| formula | space group | method | remark | result |
|---|---|---|---|---|
| Co2CuAl | Fmmm | DFT-PBEsol | doubtful: it relaxed to a cell whose proportions differ from the given one's by over 8% | magnetic moment 0.50 μB per atom |
| ordered Rb0.5Na0.5Br | P4/nmm, No. 129 | DFT (LDA) | - | volume 32.9 Å³ per atom |
| LiAg3HfSe4 | P-43m, No. 215 | DFT-HSE06 | - | formation energy -0.82 eV per atom |
| SnGe7 | I-42m | DFT (LDA) | doubtful: it includes the strain energy of another functional's geometry | energy of mixing from Sn and Ge in the I41/amd structure 17.77 meV/atom |